- PtPdGeSi (100) (space group No. 31), 5.3 Å thick: PET-OMat-S (machine-learned potential) surface energy σ 1.14 J m-2
- MoFe2B4 (001) (space group No. 71), 6.3 Å thick: PBEsol surface energy σ 2.77 J m-2
- ordered CdS0.5Se0.5 (11-20) (space group No. 166), 5.9 Å thick: PBE surface energy σ 0.62 J m-2
- C54 titanium disilicide (001), 10.6 Å thick: PBEsol surface energy σ 2.14 J m-2